{"compound": "Bi2 Ca3 O1", "space_group": "Cmcm, no. 63", "method": "r2SCAN+rVV10", "volume [Å³ per atom]": 26}
{"compound": "Mg1 O20 V8", "space_group": "Pm, no. 6", "method": "r2SCAN+rVV10", "remark": "the magnetic order is undecided", "magnetic moment [μB per atom]": 0.1}